DFT results

Formula  Space group  System  Theory  Remark  Energy of substitution [eV]
Sn5Ge7  P-4m2  substitutional gallium impurity at the germanium site (site 4 of 4), site fraction 1/14  hybrid DFT (HSE06)  -  0.11
InIr4Ti3  P4/mmm  substitutional cadmium impurity at the indium site, site fraction 1/4  BLYP  doubtful: it includes the strain energy of another functional's geometry  0.04
Ga8Sr3  C2/m  substitutional cadmium impurity at the gallium site (site 2 of 4), site fraction 1/24  DFT (PBEsol)  -  0.55
ZnCo2Y6  Immm  substitutional manganese impurity at the cobalt site (9-fold site), site fraction 1/8  DFT (PBEsol)  doubtful: the cells may be in different spin or electronic states, so their differences needn't come from the stated change  1.01